We ran HSE06 on FeRhPtAu5 (Pmm2) and found that its magnetic moment per atom is 0.57 μB per atom. We ran r2SCAN+SOC on HfPt2Se5Te (P3m1) (on the lattice of VPt2Se5Te) and found that its near-Fermi-level density of states (DOS, window half-width ≈ 0.2 eV) is 0.141 states/eV per atom. We ran TASK on Cu2MnSiSSe3 (Cm) (lattice fixed to that of Cu2CdSiSSe3) and found that its magnetic moment per atom is 0.62 μB per atom. When Rb2TeBr2Cl2I2 (C2/m) (-4.5% uniaxial strain along [010]) is calculated with HSE06, the atomic volume is 39.1 A^3/atom. When W3S2Se4 (P3m1) (+1% [11-20] uniaxial strain) is calculated with HLE16, the electron band mass is 0.53 m_e. When Pd12AuSn3 (P4/mmm) (-2% [001] uniaxial strain) is calculated with PBEsol, the atomic volume is 15.5 A^3/atom. When BiSnPS6 (R3) (biaxial ε_∥ = +3%, (0001) plane) is calculated with r2SCAN+D3(BJ), the atomic volume is 22.4 A^3/atom. When PbZn2Se2Te (P3m1) is calculated with r2SCAN0, the calculated band gap is 1.77 eV. When TiSeTe (P3m1) is calculated with LDA (remark: doubtful: it includes the strain energy of another functional's geometry), the enthalpy of formation is -0.93 eV atom⁻¹. When LiIr2CuO6 (R3) is calculated with PBEsol, the enthalpy of formation is -0.94 eV atom⁻¹. When BiTe2 (C2/m) is calculated with PBEsol, the enthalpy of formation is -0.12 eV atom⁻¹. When In3GaAl4SbAs7 (Pm) (biaxial ε_∥ = +2.4%, (100) plane) is calculated with r2SCAN, the atomic volume is 26.4 A^3/atom. We ran PBEsol on Ce2Ir3PdSi4 (P-4m2) (at 10 gigapascals) and found that its change in cell volume is -5.022 %. When Ga2AsPO6 (R3m) is calculated with r2SCAN, the enthalpy of formation is -1.72 eV atom⁻¹. When C30H18 (P21/c) (at 6 gigapascals) is calculated with r2SCAN+D3(BJ) (remark: doubtful), the m_h* (harmonic average over directions) is 0.747 m_e. We ran PBEsol on Ta4Nb3W (P4/mmm) (-1.6% [100] uniaxial strain) and found that its calculated band gap is 0.00 eV. When V8CrMn (C2/m) is calculated with HSE06, the calculated band gap is 0.00 eV. We ran PBEsol on ordered Ga0.25Al0.75P (Amm2) and found that its atomic volume is 20.4 A^3/atom. We ran PBEsol+DMFT on LaFe2Ga (P63/mmc) (lattice fixed to that of LaFe2Si) and found that its long-time d-shell moment in the paramagnet (maximum over sites) is 1.362 Bohr magnetons, its largest equal-time local magnetic moment of any d shell is 2.139 Bohr magnetons and its quasiparticle mass renormalisation is 3.147. We ran HSE06 on Co2AlSn2 (P-3m1) (biaxial ε_∥ = -1%, (10-10) plane) and found that its calculated band gap is 0.00 eV. When Hf8Ru3Pd (P4/mmm) is calculated with r2SCAN, the bulk elastic modulus is 152 GPa. We ran HSE06 on HfReSe3Te (P3m1) and found that its calculated band gap is 0.00 eV. We ran DSH on C20H12Cl2N4O4 (Cc) and found that its calculated band gap is 3.69 eV. When Eu2BiSb2 (Immm) (+2% uniaxial strain along [010], other dimensions held) is calculated with BEEF-vdW, the magnetic moment per atom is 2.73 μB per atom.